DFT results

tetragonal Au3 Cu4 Si1 (P4/mmm), at 9 GPa by PBEsol -> density of states N(E) averaged over approximately EF ± 0.2 eV 0.295 states/eV per atom
MgCd2SnO4 (Imm2), at 15 GPa by vdW-DF-cx -> density of states N(E) averaged over approximately EF ± 0.2 eV 0.127 states/eV per atom